formula & symmetry & system & theory & remark & result \\
\hline
V2HfH4 & I4_1/a & r2SCAN structure & r²SCAN & - & ballistic conductance per area (across the (001) plane) 0.420 ×10¹⁵ S/m²; ballistic conductance per area (across the (100) plane) 0.556 ×10¹⁵ S/m²; ballistic conductance per area (across the (110) plane) 0.549 ×10¹⁵ S/m²; ballistic conductance per area (across the (101) plane) 0.547 ×10¹⁵ S/m²; ballistic conductance per area (across the (111) plane) 0.551 ×10¹⁵ S/m² \\
Bi3Ba2 & Immm & r2SCAN structure, axes a < b < c & LAK & without dispersion, so weakly bound layers or chains may lie too far apart & ballistic conductance per area (across the (001) plane) 0.0698 ×10¹⁵ S/m²; ballistic conductance per area (across the (100) plane) 0.214 ×10¹⁵ S/m²; ballistic conductance per area (across the (010) plane) 0.448 ×10¹⁵ S/m²; ballistic conductance per area (across the (110) plane) 0.309 ×10¹⁵ S/m²; ballistic conductance per area (across the (101) plane) 0.199 ×10¹⁵ S/m²; ballistic conductance per area (across the (011) plane) 0.362 ×10¹⁵ S/m² \\